Computed values

Task: estimate the r2SCAN+rVV10 result for the reaction In (adatom) + Al (top layer) → In (top layer) + Al (adatom) (incorporation of an adatom) on clean AlN (10-10) (cell cross-section 1.23 nm² parallel to the surface) (remark: not checked against measurements; includes a rearrangement of the surface).
Answer: incorporation energy ΔE (exothermic negative) 2.16 eV

Task: estimate the r2SCAN+rVV10 result for the reaction In (adatom) + Si (top layer) → In (top layer) + Si (adatom) (incorporation of an adatom) on biaxially strained (+3.0%) clean Si(001)-(2×1) (cell cross-section 2.51 nm² parallel to the surface) (remark: not checked against measurements; a bare dimer is flat rather than buckled in some state; on this stretched face a flat dimer may be lower).
Answer: incorporation energy ΔE (exothermic negative) 0.31 eV

Task: estimate the r2SCAN+rVV10 result for the reaction Sb (adatom) + Si (top layer) → Sb (top layer) + Si (adatom) (incorporation of an adatom) on biaxially strained (−1.5%) clean Si(001)-(2×1) (cell cross-section 2.29 nm² parallel to the surface) (remark: not checked against measurements).
Answer: incorporation energy ΔE (exothermic negative) -0.34 eV

Q: What does r2SCAN+rVV10 give for the reaction In (adatom) + Al (top layer) → In (top layer) + Al (adatom) (incorporation of an adatom) on clean AlAs (110) (cell cross-section 1.36 nm² parallel to the surface) (remark: not checked against measurements)?
A: The incorporation energy ΔE (exothermic negative) is 1.00 eV.